rev-vdW-DF2 gives the band of the O-H stretch of weakly hydrogen-bonded OH bonded to Si (the lower in wavenumber of 2 such; one mode per cell) at the reacting site after the step O-H* + MoCl5 → O-MoCl4* + HCl on α-cristobalite SiO$_{2}$(101) surface with 4.9 single silanol groups per nm² (lateral cell size 1.6 nm²) (remark: the product may have lower forms) a mean bond distance of the stretching bonds of 0.980 angstrom. r2SCAN+rVV10 gives the band of the Ge-Cl stretch of Cl bonded to Ge (2 modes per cell) at the reacting site after the step MoO2Cl* → MoO2* + Cl* (earlier: MoO2Cl2 dissociates at its bond to Cl) on bare Ge(100), with buckled dimers (p(2×2)) (1.3 nm² cell) (remark: the product may have lower forms) a mean bond distance of the stretching bonds of 2.181 angstrom and a Cartesian interatomic force constant along the bond of 11.9 eV/Å².